At the rev-vdW-DF2 level, RuCp2 adsorbed on Ru(0001) precovered with 3.8 NH per nm² (1.59 nm² cell) (remark: this method missed its lab check on clean surfaces) shows a surface binding energy of the adsorbate, E_b (negative if bound) of -0.74 eV.